DFT-HSE06 gives a native C interstitial complexed with O at an interstitial site in 4H-SiC (4H polytype, charge +1, spin 1/2, about Cs symmetry, nucleus: Si with 4 C at 1.85 to 1.89 Å, 2.46 Å from the atom with the most spin, mean of 2 alike) (remark: the isotropic part lacks core polarization) a smallest-magnitude principal value of the ²⁹Si hyperfine tensor of -32.9 MHz, a ²⁹Si A-tensor principal component of second-largest magnitude of -34.0 MHz and a silicon-29 hyperfine interaction along the principal axis of strongest coupling of -45.9 MHz.
transition-state theory on r2SCAN+rVV10 predicts that the reaction O-H* + HfCl4 → O-HfCl3* + HCl at a full inhibitor layer of pyridine (bound by pyridine + H* → C5H6N*; 1.4 per nm²), less one molecule per cell, on amorphous TiO2 film surface with an areal OH density of 4.1/nm² (10 Pa gas pressure, 1.46 nm² cell) (remark: not checked against measurements; one patch of a glass that a learned potential made; with estimated vibrations) has an Arrhenius E_a of the reaction from the adsorbed state at 250 °C of 1.30 eV, a log10 of the frequency factor for reaction of the adsorbed molecule in s⁻¹ at 250 °C of 13.1, a log10 of the forward rate constant from the adsorbed state (s⁻¹) at 250 °C of 0.6, a log10 of the reverse rate constant in s⁻¹ at 250 °C of 10.9, an Arrhenius activation energy for desorption of the gaseous product at 250 °C of 0.37 eV and a log10(A_des / s⁻¹) for the gaseous product at 250 °C of 15.8.
r2SCAN-D4//ωB97X-D3(BJ) predicts that the gas-phase dissociative ionization e⁻ + nPrCHO → CH2CHO + C2H5⁺ + 2 e⁻ (parent molecule: butanal) has a thermodynamic threshold (T = 0 K) of 11.34 eV.
CCSD(T)//ωB97X-D3(BJ) gives the gas-phase dissociative electron attachment e⁻ + Sb(OMe) → Sb⁻ + OCH3 (remark: not checked against measurements) a thermodynamic threshold (T = 0 K) of 1.47 eV.